Task: estimate the DFT (PBEsol) result for tetragonal Ti₂CaBaO₆ (P4/mmm, #123) ((001)-plane biaxial strain: +1.5%).
Answer: lattice constant a 3.977 Å, lattice constant c 7.748 Å, density 5.003 g/cm³, mean distance to the nearest neighbour 2.110 Å, shortest distance from Ti to its first shell of neighbours 1.878 Å and longest distance from Ti to its first shell of neighbours 1.996 Å

Task: estimate the DFT (PBEsol) result for rhombohedral LiSbF₆ (R-3, #148).
Answer: mean electron mass 1.03 electron masses

Q: What does CHGNet 0.3.0 (machine-learned potential) give for a sheet of GaSe (remark: without LO-TO splitting)?
A: The top optical phonon is 179 cm⁻¹.

Task: estimate the DFT (PBE) result for rhombohedral ordered AlP₀.₅As₀.₅ (R3m, #160) ((0001)-plane biaxial strain: -1.5%).
Answer: lattice constant a 3.912 Å, lattice constant c 19.61 Å, density 3.064 g/cm³, mean distance to the nearest neighbour 2.397 Å, shortest distance from As to its first shell of neighbours 2.431 Å and longest distance from As to its first shell of neighbours 2.474 Å

Task: estimate the HSE06@PBE result for Rb2CaH4 (I4/mmm) (-3% biaxial strain in the (110) plane, other dimensions held).
Answer: calculated smallest direct gap 4.468 eV

Task: estimate the r2SCAN meta-GGA result for monoclinic ordered Ge₁.₅Si₁.₅N₄ (Pm, #6) ((001)-plane biaxial strain: +1.6%).
Answer: longest distance from Ge to its first shell of neighbours 1.852 Å and strain normal to the (001) plane -1.224 %

Task: estimate the DFT (PBE) result for orthorhombic TiSnPb₂O₆ (Pmm2, #25) ((001)-plane biaxial strain: -1.6%).
Answer: longest distance from Ti to its first shell of neighbours 1.742 Å and strain normal to the (001) plane 2.874 %

Task: estimate the DFT-LDA result for trigonal Al₄TeSe₂S (P3m1, #156).
Answer: mean electron mass 0.52 electron masses

Q: What does TPSS give for tetragonal Nb₂Ti₃MoN₆ (P4/mmm, #123) (in the HfTi₃Nb₂N₆ lattice)?
A: The density of states within about 0.4 eV of the Fermi level is 0.531 states/eV per atom.

Task: estimate the r2SCAN meta-GGA result for monoclinic Cr₃V₄LuO₁₂ (C2/m, #12).
Answer: largest spin moment on one atom 3.610 μB

Q: What does HSE06@PBE give for an atomically thin sheet of PtS₂?
A: The ionization potential is 6.95 eV.

Task: estimate the DFT (PBE) result for Cd3Pb3Se2Te4 (P3m1) (on the lattice of Cd3Hg3Se2Te4).
Answer: calculated smallest direct gap 0.301 eV